- Cd3Br4Cl2 (P-1), (100) in-plane biaxial strain of -3.6%, no out-of-plane cell relaxation: DFT-LDA E_strain 17.98 meV atom⁻¹, ⟨σ∥⟩ (tension positive) -3.291 GPa
- zinc-blende indium monophosphide, (001) in-plane biaxial strain of +3%, no out-of-plane cell relaxation: Vashishta (force field) E_strain 20.30 meV atom⁻¹, ⟨σ∥⟩ (tension positive) 3.776 GPa
- AgInAu2Sn (P3m1), +1.2% biaxial strain in the (10-10) plane: PET-OMat-S (machine-learned potential) E_strain 0.080 meV atom⁻¹, ⟨σ∥⟩ (tension positive) 0.042 GPa
- MgAg6Cl8 (Fm-3m), (110) in-plane biaxial strain of +1.6%, no out-of-plane cell relaxation: PET-OMAD-S (machine-learned potential) E_strain 3.135 meV atom⁻¹, ⟨σ∥⟩ (tension positive) 1.404 GPa
- CdPTe3 (C2/m), +3.6% biaxial strain in the (001) plane, other dimensions held: PBE+D3(BJ) E_strain 17.68 meV atom⁻¹, ⟨σ∥⟩ (tension positive) 2.542 GPa
- ordered Si0.5Ge0.25Sn0.25 (R3m), uniaxial [1-100] strain of +1.6%: DFT (PBEsol) E_strain 1.976 meV atom⁻¹, axial stress under uniaxial loading (tensile positive) 1.739 GPa
- HfPtS4 (P2/m), -1% (100) biaxial strain: PET-MAD-S 1.6+D3(BJ) (machine-learned potential) E_strain 1.694 meV atom⁻¹, ⟨σ∥⟩ (tension positive) -1.334 GPa
- GaInPSb (R3m), uniaxial ε_[0001] = +1.6%, ε⊥ = 0: DFT (PBEsol) E_strain 2.328 meV atom⁻¹, axial stress under uniaxial loading (tensile positive) 1.790 GPa
- thallium arsenic selenide (Tl3AsSe3) (R3m), shear strain of +0.75% between the [1-100] and [11-20] directions: PET-OMat-S (machine-learned potential) E_strain 0.020 meV atom⁻¹, stress in shear 0.032 GPa
- ZnSnO3 (C2/m), +3% uniaxial strain along [001], other dimensions held: PW91 E_strain 5.557 meV atom⁻¹, axial stress under uniaxial loading (tensile positive) 4.406 GPa
- Mg3PAs (Pmm2), +3% (010) biaxial strain: DFT (PBEsol) E_strain 12.65 meV atom⁻¹, ⟨σ∥⟩ (tension positive) 2.854 GPa
- Cu4InGa3O8 (P-3m1), +2% biaxial strain in the (10-10) plane: DFT (PBEsol) E_strain 9.308 meV atom⁻¹, ⟨σ∥⟩ (tension positive) 6.500 GPa
- MgSnSeTe (P4/mmm), uniaxial [110] strain of -0.75%: DFT-LDA E_strain 0.413 meV atom⁻¹, axial stress under uniaxial loading (tensile positive) -0.786 GPa
- Sc3NSe3 (P-62m), uniaxial [11-20] strain of -1.5%: CHGNet 0.3.0 (machine-learned potential) E_strain 0.981 meV atom⁻¹, axial stress under uniaxial loading (tensile positive) -1.043 GPa
- In3PAs2 (P3m1), +1.5% (0001) biaxial strain: DFT (PBE) E_strain 3.794 meV atom⁻¹, ⟨σ∥⟩ (tension positive) 1.561 GPa
- MnFe3 (P2/m), +1.12% shear strain between [001] and [010]: PET-OMat-S (machine-learned potential) E_strain 0.461 meV atom⁻¹, stress in shear 1.173 GPa
- TaWMo2Si8 (Pmmm), -0.75% (100) biaxial strain: PET-OMat-S (machine-learned potential) E_strain 2.095 meV atom⁻¹, ⟨σ∥⟩ (tension positive) -3.225 GPa
- ScBiO3 (Cc), -1.2% (100) biaxial strain: PET-MAD-S 1.6 (machine-learned potential) (remark: doubtful) E_strain 2.329 meV atom⁻¹, ⟨σ∥⟩ (tension positive) -2.304 GPa
- sodium orthostannate (Na4SnO4) (P-1), uniaxial ε_[001] = +2%, ε⊥ = 0: DFT (PBE) E_strain 1.252 meV atom⁻¹, axial stress under uniaxial loading (tensile positive) 1.446 GPa
- PtCu2 (P-3m1), +1% (0001) biaxial strain: EAM (force field) E_strain 2.080 meV atom⁻¹, ⟨σ∥⟩ (tension positive) 2.631 GPa
- MgCdZnO3 (Cm), +1.5% (001) biaxial strain: DFT-LDA E_strain 2.479 meV atom⁻¹, ⟨σ∥⟩ (tension positive) 2.033 GPa
- PbSnI6 (R3), -2.4% uniaxial strain along [11-20], other dimensions held: MACE-MPA-0+D3(BJ) (machine-learned potential) E_strain 1.473 meV atom⁻¹, axial stress under uniaxial loading (tensile positive) -0.488 GPa
- zinc-blende ZnSe (F-43m), +3% biaxial strain in the (001) plane, other dimensions held: DFT (PBE) E_strain 18.22 meV atom⁻¹, ⟨σ∥⟩ (tension positive) 3.338 GPa
- α-silver antimony disulfide (C2/c), uniaxial [001] strain of +0.75%: MACE-MPA-0 (machine-learned potential) E_strain 0.130 meV atom⁻¹, axial stress under uniaxial loading (tensile positive) 0.224 GPa